Al₃BGaN₈Sc₃ in Pm by GGA-PBEsol (remark: doubtful: the cell and its end members may not have kept one structure) → mixing energy relative to Sc₃Ga₂Al₃N₈ and Sc₃B₂Al₃N₈ in the Pm structure 33.38 meV per atom